When CoGeNS2 (space group Pnma) is calculated with r2SCAN+rVV10, the net moment is 0.0 μB per atom.
When Ca2WAl (space group P4/nmm) is calculated with r²SCAN, the net moment is 0.0 μB per atom.
When La2GeTe4 (space group Cc) is calculated with r2SCAN+rVV10, the net moment is 0.0 μB per atom.
When Mn2GeSe4 olivine is calculated with r2SCAN+rVV10, the net moment is 0.0 μB per atom.
When As1 Cs1 F1 Lu1 O4 (space group Pna2_1) is calculated with HSEsol, the net moment is 0.0 μB per atom.
We ran r2SCAN+rVV10 on tricobalt tetraselenide (Co3Se4) (space group C2/m) and found that its net moment is 0.0 μB per atom.
We ran r²SCAN on Mo4 N6 V1 (space group P6_322) and found that its net moment is 0.0 μB per atom.
We ran r²SCAN on Co8 In5 Rh2 Ti5 (space group I4/mmm) and found that its net moment is 0.0 μB per atom.